Calculated properties

LDA predicts that ordered Y3Sc0.5In0.5N4 (space group C2/m, no. 12) (+2.4% [001] uniaxial strain) has an energy relative to the unstrained cell of 6.707 meV/atom and a uniaxial stress, positive in tension of 6.725 GPa. MACE-MPA-0 (machine-learned potential) gives In2GaAl4P7 (space group Imm2, no. 44) (biaxially strained by +1% in the (001) plane, cell otherwise fixed) an energy relative to the unstrained cell of 2.587 meV/atom and a mean in-plane stress, positive in tension of 1.822 GPa.